Computed values

Task: estimate the rev-vdW-DF2 result for CdSnO2 (P4mm) (at a pressure of 2 GPa).
Answer: lowest zone-center optical phonon frequency (negative if imaginary) 112.1 cm-1

Task: estimate the DFT-PBE result for CsCl-type TiAu.
Answer: N(E) within ~0.2 eV of EF 1.171 states/eV per atom, mean Fermi velocity ⟨vF⟩ 2.726 10⁵ m/s, spin polarization around the Fermi energy 24.87 %, Voigt–Reuss–Hill shear modulus 33.62 GPa, Hill Young's modulus EH 93.10 GPa and elastic tensor component C11 149.4 GPa

Q: What does DFT-PBE give for NiNb2S5 (Cmcm) ((010) plane strained biaxially by -2.25%)?
A: The N(E) within ~0.4 eV of EF is 0.297 states/eV per atom.

Task: estimate the DFT-PBE result for VW4GeSi9 (I4mm).
Answer: N(E) within ~0.4 eV of EF 0.225 states/eV per atom